rhombohedral LaBaNO (R3m, rhombohedral), under biaxial strain of -1.6% in the (0001) plane / DFT-HSE06 / theoretical direct band gap: 1.819 eV / hole effective mass (harmonic mean over directions): 1.010 m0